| Formula | Case | Theory | Maximum force opposing ejection of the O atom [eV/Å] | Vertical rise Δz of O at maximum force [angstrom] | Ejection angle from the surface normal as the O clears the surface [°] | E<sub>∥</sub> of O as it clears the surface [eV] | Substrate kinetic energy as the oxygen atom escapes from the surface [eV] | Largest substrate-atom displacement u<sub>max</sub> at the instant the emitted O gets clear [angstrom] |
|---|---|---|---|---|---|---|---|---|
| bare bixbyite Y2O3(111) | recoil ejection of O from the surface, single recoil event of 11.09 eV, O knocked outward at 0° to the surface normal, starting 1.36 Å below the highest atom, 4 O-Y bonds to the substrate, 1.94 nm² supercell at 0 K | r2SCAN molecular dynamics | 4.18 | 1.88 | 17 | 0.12 | 0.64 | 0.32 |